Computed values

At the LAK with a full core hole on r2SCAN geometries level, an O atom (neighbours In at 2.12 Å (which has 5 O), In at 2.14 Å (6 O), In at 2.22 Å (5 O), In at 2.28 Å (6 O)) in In2O3 (amorphous) (pristine, quenched model 7, 1 eV broadening, energies calibrated against the measured ZnO peak) (remark: such values missed their lab check; a learned potential made the glass) shows an O K-edge absorption onset at a cross section of 0.25 Mb of 531.74 eV, a centroid energy of the O K-edge absorption spectrum between 528 and 548 eV of 538.18 eV, an oxygen K-edge absorption peak energy (1st of 2 peaks) of 533.4 eV and a hν at the 2nd of 2 O K-edge absorption maxima of 539.6 eV.
At the LAK with a full core hole on r2SCAN geometries level, an O atom (of a hydroxyl; neighbours Zn at 1.99 Å (which has 4 O), In at 2.30 Å (6 O), In at 2.46 Å (6 O); H at 0.983 Å; 0.98 Å from the defect) at interstitial H (charge +1; as a hydroxyl; nearest metals Zn at 2.4 Å, Zn at 2.6 Å, In at 2.7 Å, In at 2.9 Å and In at 2.9 Å) in a-InZnO (In:Zn = 2:1) (1 eV broadening, energies calibrated against the measured ZnO peak) (remark: such values missed their lab check; a learned potential made the glass) shows an O K-edge absorption onset at a cross section of 0.25 Mb of 533.26 eV, a centroid energy of the O K-edge absorption spectrum between 528 and 548 eV of 539.26 eV, an oxygen K-edge absorption peak energy (1st of 4 peaks) of 535.1 eV, a hν at the 2nd of 4 O K-edge absorption maxima of 536.9 eV, a position of the 3rd of 4 oxygen K-edge X-ray absorption peaks of 538.9 eV and an energy of the 4th of 4 peaks in the oxygen K-edge X-ray absorption spectrum of 543.6 eV.